First-principles data

Crystal & Space group & System & Theory & Remark & Result \\
\hline
lacunar spinel Mo$_{4}$GaSe$_{8}$ & - & - & LAK & - & magnetic moment 0.1 μB per atom \\
TiAl & Pm-3m, cubic & with the lattice vectors of ScAl & PBEsol+U & without LO-TO splitting & highest zone-center phonon 236 cm⁻¹ \\